Computed values

amorphous indium gallium zinc oxide with an atomic ratio of In:Ga:Zn = 2:1:2, Zn atom (bonded to 4 O; to 5 O without the defect; 3.84 Å from the defect) at an O vacancy (charge 0; the missing O was bonded to 1 In and 2 Ga; nearest metals Ga at 1.6 Å, Ga at 1.6 Å, In at 2.7 Å, Ga at 3.2 Å and Zn at 3.3 Å)
functional: r²SCAN
remark: such values missed their lab check; a learned potential made the glass
quadrupole coupling C_Q of ⁶⁷Zn: 15.3 MHz
field-gradient asymmetry η: 0.58

amorphous indium gallium zinc oxide with an atomic ratio of In:Ga:Zn = 1:1:2, Zn atom (bonded to 4 O; 2.59 Å from the defect) at interstitial H (charge +1; as a hydroxyl; nearest metals Zn at 2.3 Å, In at 2.5 Å, Zn at 2.6 Å, In at 2.7 Å and Zn at 3.2 Å)
functional: LAK on r2SCAN geometries
remark: such values missed their lab check; a learned potential made the glass; the sign means little, as η is near 1
quadrupole coupling C_Q of ⁶⁷Zn: 20.7 MHz

amorphous oxide of In and Zn in the atomic ratio 1:1, Zn atom (bonded to 4 O; 2.00 Å from the defect) at an O vacancy (charge 0; the missing O was bonded to 2 In and 1 Zn; nearest metals In at 1.7 Å, Zn at 2.0 Å, In at 2.2 Å, In at 3.1 Å and Zn at 3.8 Å)
functional: r²SCAN
remark: such values missed their lab check; a learned potential made the glass
quadrupole coupling C_Q of ⁶⁷Zn: -23.1 MHz
field-gradient asymmetry η: 0.41

InGaZnO₄ quenched into the amorphous state at 270 K ps⁻¹, Zn atom (bonded to 4 O at 1.87 to 2.13 Å), defect-free, quenched sample 5
functional: r2SCAN with semicore states
remark: such values missed their lab check; a learned potential made the glass
quadrupole coupling C_Q of ⁶⁷Zn: 26.3 MHz

amorphous indium gallium zinc oxide with an atomic ratio of In:Ga:Zn = 1:1:4, Zn atom (bonded to 4 O; 2.58 Å from the defect) at interstitial H (charge -1; as a hydroxyl; nearest metals Ga at 2.4 Å, Zn at 2.5 Å, Zn at 2.6 Å, Ga at 2.8 Å and Ga at 3.0 Å)
functional: HSE06 on r2SCAN geometries
remark: such values missed their lab check; a learned potential made the glass; it may ionize in a larger cell; metals trap two of the electrons, and in HSE06 such forms are almost never as stable as charge +1
quadrupole coupling C_Q of ⁶⁷Zn: 14.1 MHz

amorphous indium gallium zinc oxide with an atomic ratio of In:Ga:Zn = 5:1:3, Zn atom (bonded to 5 O at 1.95 to 2.19 Å), defect-free, quenched sample 4
functional: r2SCAN with semicore states
remark: such values missed their lab check; a learned potential made the glass
quadrupole coupling C_Q of ⁶⁷Zn: 22.5 MHz

amorphous oxide of In and Zn in the atomic ratio 2:1, Zn atom (bonded to 4 O; 2.60 Å from the defect) at interstitial H (charge -1; as a hydroxyl; nearest metals In at 2.5 Å, Zn at 2.6 Å, In at 2.7 Å, In at 2.9 Å and In at 2.9 Å)
functional: LAK on r2SCAN geometries
remark: such values missed their lab check; a learned potential made the glass; it may ionize in a larger cell; metals trap two of the electrons, and in HSE06 such forms are almost never as stable as charge +1; includes a lasting rearrangement of the glass
quadrupole coupling C_Q of ⁶⁷Zn: 24.6 MHz

amorphous In-Ga-Zn oxide (In:Ga:Zn = 1:3:6), Zn atom (neighbours O at 1.85, 1.90 and 1.93 Å; nearest metal Ga at 3.18 Å; 2.32 Å from the defect) at an O vacancy (charge +2; the missing O was bonded to 1 In and 2 Zn; nearest metals In at 2.1 Å, Zn at 2.3 Å, Zn at 3.0 Å, Ga at 3.3 Å and Zn at 3.4 Å)
functional: LAK on r2SCAN geometries
remark: such values missed their lab check; a learned potential made the glass
quadrupole coupling C_Q of ⁶⁷Zn: 57.1 MHz
field-gradient asymmetry η: 0.17

amorphous indium gallium zinc oxide with an atomic ratio of In:Ga:Zn = 5:1:6, Zn atom (bonded to 4 O; 3.92 Å from the defect) at an O vacancy holding one H (charge -1; as H on metal; the missing O was bonded to 1 In, 1 Ga and 1 Zn; nearest metals In at 1.7 Å, In at 2.0 Å, In at 2.3 Å, Zn at 2.3 Å and Zn at 3.7 Å)
functional: HSE06 on r2SCAN geometries
remark: such values missed their lab check; a learned potential made the glass; the structure isn't a minimum in HSE06; metals trap two of the electrons, and in HSE06 such forms are almost never as stable as charge +1
quadrupole coupling C_Q of ⁶⁷Zn: -19.2 MHz

amorphous oxide of In and Zn in the atomic ratio 1:3, Zn atom (bonded to 4 O; 3.95 Å from the defect) at an O vacancy holding one H (charge +1; as H on metal; the missing O was bonded to 4 Zn; nearest metals Zn at 1.7 Å, Zn at 2.0 Å, Zn at 2.4 Å, Zn at 2.6 Å and Zn at 3.4 Å)
functional: r²SCAN
remark: such values missed their lab check; a learned potential made the glass; includes a lasting rearrangement of the glass
quadrupole coupling C_Q of ⁶⁷Zn: -23.6 MHz
field-gradient asymmetry η: 0.08

amorphous indium gallium zinc oxide with an atomic ratio of In:Ga:Zn = 4:2:3, Zn atom (bonded to 4 O at 1.95 to 2.08 Å), defect-free, quenched sample 2
functional: r2SCAN with semicore states
remark: such values missed their lab check; a learned potential made the glass
quadrupole coupling C_Q of ⁶⁷Zn: -17.3 MHz

amorphous indium gallium zinc oxide with an atomic ratio of In:Ga:Zn = 2:1:3, Zn atom (bonded to 4 O at 1.84 to 2.10 Å), defect-free, quenched sample 2
functional: r²SCAN
remark: such values missed their lab check; a learned potential made the glass
quadrupole coupling C_Q of ⁶⁷Zn: -31.9 MHz
field-gradient asymmetry η: 0.53

amorphous indium gallium zinc oxide with an atomic ratio of In:Ga:Zn = 1:2:1, Zn atom (bonded to 4 O; 3.92 Å from the defect) at an O vacancy (charge 0; the missing O was bonded to 1 In, 2 Ga and 1 Zn; nearest metals In at 1.4 Å, Ga at 1.8 Å, Zn at 2.5 Å, Ga at 2.5 Å and Ga at 3.5 Å)
functional: r²SCAN
remark: such values missed their lab check; a learned potential made the glass
quadrupole coupling C_Q of ⁶⁷Zn: -10.2 MHz
field-gradient asymmetry η: 0.69

amorphous indium gallium zinc oxide with an atomic ratio of In:Ga:Zn = 2:1:1, Zn atom (bonded to 4 O; to 5 O without the defect; 1.96 Å from the defect) at an O vacancy holding one H (charge +1; as H on metal; the missing O was bonded to 1 In, 1 Ga and 2 Zn; nearest metals In at 1.9 Å, Zn at 2.0 Å, Zn at 2.1 Å, Ga at 2.2 Å and Ga at 3.6 Å)
functional: LAK on r2SCAN geometries
remark: such values missed their lab check; a learned potential made the glass
quadrupole coupling C_Q of ⁶⁷Zn: 27.9 MHz

amorphous Ga-Zn oxide (Ga:Zn = 1:5), Zn atom (bonded to 4 O; 2.64 Å from the defect) at interstitial H (charge -1; as a hydroxyl; nearest metals Zn at 2.4 Å, Zn at 2.4 Å, Zn at 2.6 Å, Zn at 2.6 Å and Zn at 2.7 Å)
functional: HSE06 on r2SCAN geometries
remark: such values missed their lab check; a learned potential made the glass; metals trap two of the electrons, and in HSE06 such forms are almost never as stable as charge +1; includes a lasting rearrangement of the glass; the sign means little, as η is near 1
quadrupole coupling C_Q of ⁶⁷Zn: 26.4 MHz

amorphous oxide of Ga and Zn in the atomic ratio 1:1, Zn atom (bonded to 4 O; 3.00 Å from the defect) at interstitial H (charge -1; as H on metal; nearest metals Zn at 1.6 Å, Ga at 2.6 Å, Zn at 2.6 Å, Zn at 3.0 Å and Ga at 3.1 Å)
functional: LAK on r2SCAN geometries
remark: such values missed their lab check; a learned potential made the glass; usually not the lowest form at this charge; the sign means little, as η is near 1
quadrupole coupling C_Q of ⁶⁷Zn: 15.5 MHz

amorphous In-Ga-Zn oxide (In:Ga:Zn = 1:3:2), Zn atom (with a share of the trapped electrons; neighbours O at 1.98, 2.04 and 2.19 Å; nearest metal Ga at 2.37 Å; 2.45 Å from the defect) at interstitial H (charge -1; as a hydroxyl; nearest metals Ga at 2.3 Å, Zn at 2.5 Å, Ga at 2.8 Å, Zn at 2.8 Å and Ga at 2.9 Å)
functional: r²SCAN
remark: such values missed their lab check; a learned potential made the glass; metals trap two of the electrons, and in HSE06 such forms are almost never as stable as charge +1
quadrupole coupling C_Q of ⁶⁷Zn: 22.6 MHz
field-gradient asymmetry η: 0.71

amorphous indium gallium zinc oxide with an atomic ratio of In:Ga:Zn = 3:1:1, Zn atom (bonded to 4 O; 3.83 Å from the defect) at interstitial H (charge +1; as a hydroxyl; nearest metals In at 2.6 Å, In at 2.6 Å, In at 3.0 Å, Ga at 3.2 Å and In at 3.8 Å)
functional: HSE06 on r2SCAN geometries
remark: such values missed their lab check; a learned potential made the glass
quadrupole coupling C_Q of ⁶⁷Zn: 33.0 MHz

amorphous indium gallium zinc oxide with an atomic ratio of In:Ga:Zn = 3:1:2, Zn atom (bonded to 4 O at 1.92 to 2.14 Å), defect-free, quenched sample 5
functional: LAK on r2SCAN geometries
remark: such values missed their lab check; a learned potential made the glass
quadrupole coupling C_Q of ⁶⁷Zn: 27.4 MHz